First-principles data

oxygen interstitial close to the amorphous Al2O3/amorphous InGaZnO4 interface, 0.5 Å into amorphous InGaZnO4 from interface 2, bonded to 1 O + 1 Zn at charge +2 and to 1 Al + 2 In + 1 Zn at charge -2
functional: HSE06
remark: one site in one model; not converged with the cell's size; its depth differs with its charge; this method missed its lab check
effective correlation energy U_eff at charge state 0: 0.33 eV

Ga_Si near the SiO2/Al0.25Ga0.75N heterointerface on the polar faces, interface 1, a-SiO2 on the metal face of Al0.25Ga0.75N(0001), 1.8 Å into the SiO2, site coordinated by 4 O
functional: r2SCAN
remark: one site in one model; involves a charge at which the stack's own anions bond to each other; the same calculation in HSE06 missed its lab check
effective correlation energy U_eff at charge state 0: 0.55 eV

near-interface N_O in an a-HfO2/a-InGa3Zn2O8 stack, 3-coordinated site (all Hf) in amorphous HfO2, 1.1 Å away from interface 1
functional: HISS
remark: one site in one model; includes a wider rearrangement of the stack; not converged with the cell's size; the same calculation in HSE06 missed its lab check
effective correlation energy U_eff at charge state +4: 0.93 eV
effective correlation energy U_eff at charge state +3: -0.11 eV
effective correlation energy U_eff at charge state +2: -0.32 eV
effective correlation energy U_eff at charge state +1: -0.11 eV
effective correlation energy U_eff at charge state 0: -0.11 eV

V_Si near the interface of SiO2 on the 4H polytype of SiC, (1-100) face, on the 4H-SiC side, 3.7 Å from interface 1, site with 4 C nearest neighbors
functional: HISS
remark: one site in one model; the same calculation in HSE06 missed its lab check
effective correlation energy U_eff at charge state -2: 0.53 eV
effective correlation energy U_eff at charge state -3: 0.52 eV

N_O in a-InGaZnO4, at an O site that in the defect-free host had Ga at 1.92 Å, Zn at 2.00 Å, Ga at 2.11 Å and In at 2.25 Å
functional: HSE06
remark: a learned potential made the glass; not checked against measurements, and a related check on crystals missed; a single hole may be bound too weakly; one site in one model; includes a lasting rearrangement of the glass
correlation energy U including structural relaxation: -0.66 eV

indium interstitial close to the amorphous HfO2/amorphous InGaZn4O7 interface, 2.7 Å into the amorphous HfO2 from interface 1, bonded to 5 O at charge +3, bonded to 2 Hf + 3 O at charge +1
functional: TASK
remark: one site in one model; not converged with the cell's size; the same calculation in HSE06 missed its lab check
effective correlation energy U_eff at charge state +2: -1.78 eV

O vacancy close to the GaAs(110)/HfO2 interface, 4.2 Å deep in a-HfO2 from interface 1 (top (110) surface of GaAs), 4-fold Hf-coordinated site
functional: HISS
remark: one site in one model; includes a wider rearrangement of the stack; the same calculation in HSE06 missed its lab check
effective correlation energy U_eff at charge state -1: 0.48 eV

an O vacancy near the interface of amorphous Al2O3 on SnO(001), 2.8 Å into the SnO from interface 2, at a site bonded to 4 Sn
functional: HISS
remark: one site in one model; not converged with the cell's size; the same calculation in HSE06 missed its lab check
effective correlation energy U_eff at charge state +1: 0.14 eV

near-interface Zn_Al in an a-Al2O3/a-InGa3Zn2O8 stack, 4-coordinated site (all O) in amorphous Al2O3, 1.3 Å away from interface 2
functional: HSE06
remark: one site in one model; involves a charge at which the stack's own anions bond to each other; a charge may be bound only by the small cell; this method missed its lab check
effective correlation energy U_eff at charge state 0: 0.12 eV

N-for-O substitution in amorphous In-Zn oxide with 5 In to every 1 Zn, 3-fold O site, pre-defect bonds to In of 2.04/2.07/2.11 Å
functional: HSE06
remark: a learned potential made the glass; not checked against measurements, and a related check on crystals missed; a single hole may be bound too weakly; one site in one model; includes a lasting rearrangement of the glass
correlation energy U including structural relaxation: 0.00 eV

substitutional Hf on the Si site near the interface of orthorhombic Hf0.5Zr0.5O2(100) on amorphous SiO2, 5-coordinated site (all O) in amorphous SiO2, 1.0 Å away from interface 2
functional: HISS
remark: one site in one model; involves a charge at which the stack's own anions bond to each other; the same calculation in HSE06 missed its lab check
effective correlation energy U_eff at charge state +1: -0.70 eV